formula & symmetry & method & result \\
\hline
Al4GaRhSc & No. 123 & r²SCAN & Fermi-level DOS projected onto Sc 3d orbitals (per eV per Sc atom) 0.58; Fermi-level DOS projected onto Rh 4d orbitals (per eV per Rh atom) 0.25; Fermi-level DOS projected onto Ga 4s orbitals (per eV per Ga atom) 0.008; Fermi-level DOS projected onto Ga 4p orbitals (per eV per Ga atom) 0.16; Fermi-level DOS projected onto Al 3p orbitals (per eV per Al atom) 0.19 \\
BiIn2Te & No. 63 & r2SCAN+rVV10 & Fermi-level DOS projected onto In 5s orbitals (per eV per In atom) 0.15; Fermi-level DOS projected onto In 5p orbitals (per eV per In atom) 0.14; Fermi-level DOS projected onto Bi 6s orbitals (per eV per Bi atom) 0.022; Fermi-level DOS projected onto Bi 6p orbitals (per eV per Bi atom) 0.28; Fermi-level DOS projected onto Te 5s orbitals (per eV per Te atom) 0.014; Fermi-level DOS projected onto Te 5p orbitals (per eV per Te atom) 0.19 \\
AuRh2Ca5 & No. 140 & r²SCAN & Fermi-level DOS projected onto Ca 3d orbitals (per eV per Ca atom) 0.34; Fermi-level DOS projected onto Rh 4d orbitals (per eV per Rh atom) 0.42; Fermi-level DOS projected onto Au 5d orbitals (per eV per Au atom) 0.029 \\
Pd12FeY3 & No. 123 & r²SCAN & Fermi-level DOS projected onto Y 4d orbitals (per eV per Y atom) 0.37; Fermi-level DOS projected onto Fe 3d orbitals (per eV per Fe atom) 0.56; Fermi-level DOS projected onto Pd 4d orbitals (per eV per Pd atom) 0.34 \\
LaNiPdP2 & P4/nmm & r²SCAN & Fermi-level DOS projected onto La 5d orbitals (per eV per La atom) 0.25; Fermi-level DOS projected onto La 4f orbitals (per eV per La atom) 0.080; Fermi-level DOS projected onto Ni 3d orbitals (per eV per Ni atom) 0.32; Fermi-level DOS projected onto Pd 4d orbitals (per eV per Pd atom) 0.40; Fermi-level DOS projected onto P 3p orbitals (per eV per P atom) 0.30 \\
Ir4MnTi3 & No. 123 & r²SCAN & Fermi-level DOS projected onto Ti 3d orbitals (per eV per Ti atom) 0.98; Fermi-level DOS projected onto Mn 3d orbitals (per eV per Mn atom) 0.19; Fermi-level DOS projected onto Ir 5d orbitals (per eV per Ir atom) 0.45 \\
Pt2CeSi2 & No. 129 & r²SCAN & Fermi-level DOS projected onto Ce 5d orbitals (per eV per Ce atom) 0.50; Fermi-level DOS projected onto Ce 4f orbitals (per eV per Ce atom) 1.04; Fermi-level DOS projected onto Pt 5d orbitals (per eV per Pt atom) 0.28; Fermi-level DOS projected onto Si 3p orbitals (per eV per Si atom) 0.30 \\
Ga2Co3Mn3 & No. 47 & r²SCAN & Fermi-level DOS projected onto Mn 3d orbitals (per eV per Mn atom) 0.58; Fermi-level DOS projected onto Co 3d orbitals (per eV per Co atom) 0.49; Fermi-level DOS projected onto Ga 4s orbitals (per eV per Ga atom) 0.018; Fermi-level DOS projected onto Ga 4p orbitals (per eV per Ga atom) 0.29 \\
AgY3N & No. 74 & r²SCAN & Fermi-level DOS projected onto Y 4d orbitals (per eV per Y atom) 1.02; Fermi-level DOS projected onto Ag 4d orbitals (per eV per Ag atom) 0.062; Fermi-level DOS projected onto N 2p orbitals (per eV per N atom) 0.049 \\
Sr3Ge5 & No. 43 & r²SCAN & Fermi-level DOS projected onto Sr 4d orbitals (per eV per Sr atom) 0.16; Fermi-level DOS projected onto Ge 4s orbitals (per eV per Ge atom) 0.009; Fermi-level DOS projected onto Ge 4p orbitals (per eV per Ge atom) 0.19 \\
Ta12P7 & P-6 & r²SCAN & Fermi-level DOS projected onto Ta 5d orbitals (per eV per Ta atom) 0.40; Fermi-level DOS projected onto P 3p orbitals (per eV per P atom) 0.085 \\
SnAl5La12 & No. 71 & r²SCAN & Fermi-level DOS projected onto La 5d orbitals (per eV per La atom) 0.92; Fermi-level DOS projected onto La 4f orbitals (per eV per La atom) 0.082; Fermi-level DOS projected onto Al 3p orbitals (per eV per Al atom) 0.39; Fermi-level DOS projected onto Sn 5s orbitals (per eV per Sn atom) 0.013; Fermi-level DOS projected onto Sn 5p orbitals (per eV per Sn atom) 0.17 \\
K2CsTe2 & No. 11 & r2SCAN+rVV10 & Fermi-level DOS projected onto Te 5s orbitals (per eV per Te atom) 0.009; Fermi-level DOS projected onto Te 5p orbitals (per eV per Te atom) 0.11 \\
NiScPa2S5 & Cmc21 & r²SCAN & Fermi-level DOS projected onto Ni 3d orbitals (per eV per Ni atom) 0.13; Fermi-level DOS projected onto Sc 3d orbitals (per eV per Sc atom) 0.47; Fermi-level DOS projected onto Pa 6d orbitals (per eV per Pa atom) 0.23; Fermi-level DOS projected onto Pa 5f orbitals (per eV per Pa atom) 1.49; Fermi-level DOS projected onto S 3p orbitals (per eV per S atom) 0.022 \\
Nd5Sb3 & P63/mcm & r2SCAN+rVV10 & Fermi-level DOS projected onto Nd 5d orbitals (per eV per Nd atom) 1.20; Fermi-level DOS projected onto Sb 5s orbitals (per eV per Sb atom) 0.006; Fermi-level DOS projected onto Sb 5p orbitals (per eV per Sb atom) 0.092 \\
Pt5Ni5V2 & No. 12 & r²SCAN & Fermi-level DOS projected onto V 3d orbitals (per eV per V atom) 1.18; Fermi-level DOS projected onto Ni 3d orbitals (per eV per Ni atom) 1.05; Fermi-level DOS projected onto Pt 5d orbitals (per eV per Pt atom) 0.46 \\
PtLaBa & No. 164 & r2SCAN+rVV10 & Fermi-level DOS projected onto Ba 5d orbitals (per eV per Ba atom) 0.71; Fermi-level DOS projected onto La 5d orbitals (per eV per La atom) 1.15; Fermi-level DOS projected onto La 4f orbitals (per eV per La atom) 0.078; Fermi-level DOS projected onto Pt 5d orbitals (per eV per Pt atom) 0.11 \\
RuScP & No. 62 & r²SCAN & Fermi-level DOS projected onto Sc 3d orbitals (per eV per Sc atom) 0.38; Fermi-level DOS projected onto Ru 4d orbitals (per eV per Ru atom) 0.42; Fermi-level DOS projected onto P 3p orbitals (per eV per P atom) 0.13 \\
Ru4MoSc3 & No. 123 & r²SCAN & Fermi-level DOS projected onto Sc 3d orbitals (per eV per Sc atom) 0.25; Fermi-level DOS projected onto Mo 4d orbitals (per eV per Mo atom) 0.68; Fermi-level DOS projected onto Ru 4d orbitals (per eV per Ru atom) 0.31 \\
RhV15 & No. 221 & r²SCAN & Fermi-level DOS projected onto V 3d orbitals (per eV per V atom) 1.24; Fermi-level DOS projected onto Rh 4d orbitals (per eV per Rh atom) 0.29 \\
RuTaLa & No. 129 & r²SCAN & Fermi-level DOS projected onto La 5d orbitals (per eV per La atom) 1.31; Fermi-level DOS projected onto La 4f orbitals (per eV per La atom) 0.13; Fermi-level DOS projected onto Ta 5d orbitals (per eV per Ta atom) 0.92; Fermi-level DOS projected onto Ru 4d orbitals (per eV per Ru atom) 0.50 \\
MgLaSb2 & No. 129 & r2SCAN+rVV10 & Fermi-level DOS projected onto La 5d orbitals (per eV per La atom) 0.66; Fermi-level DOS projected onto La 4f orbitals (per eV per La atom) 0.090; Fermi-level DOS projected onto Sb 5s orbitals (per eV per Sb atom) 0.021; Fermi-level DOS projected onto Sb 5p orbitals (per eV per Sb atom) 0.17 \\
MoTi4Ge3 & No. 140 & r²SCAN & Fermi-level DOS projected onto Ti 3d orbitals (per eV per Ti atom) 0.75; Fermi-level DOS projected onto Mo 4d orbitals (per eV per Mo atom) 0.58; Fermi-level DOS projected onto Ge 4s orbitals (per eV per Ge atom) 0.007; Fermi-level DOS projected onto Ge 4p orbitals (per eV per Ge atom) 0.073 \\
VGe & No. 63 & r²SCAN & Fermi-level DOS projected onto V 3d orbitals (per eV per V atom) 0.66; Fermi-level DOS projected onto Ge 4s orbitals (per eV per Ge atom) 0.013; Fermi-level DOS projected onto Ge 4p orbitals (per eV per Ge atom) 0.14 \\